Simulation summary

With PBE, we obtain for HfSiC2 (P63mc, hexagonal) a hole mass (harmonic mean over directions) of 0.385 m_e.

With PBE, we obtain for Ba3Ti3O8 (C2/m, monoclinic) (uniaxially strained by -1% along [100]) a longest distance from O to its first shell of neighbours of 2.043 Å and a mean transverse strain of 0.218 %.

With r2SCAN, we obtain for PbSb2O6-type CaSb2O6 ((10-10) biaxial strain, ε∥ = +2.4%, ε⊥ = 0) a calculated smallest direct gap of 3.478 eV.

With PBE, we obtain for hexagonal GaN ((11-20) biaxial strain, ε∥ = +3.6%, ε⊥ = 0) an energy relative to the unstrained cell of 39.14 meV/atom and a mean in-plane stress, positive in tension of 13.36 GPa.